{"formula": "Fe2Co3NiGaSi", "sg": "Pmn21", "xc": "r²SCAN", "bulk modulus [GPa]": 198}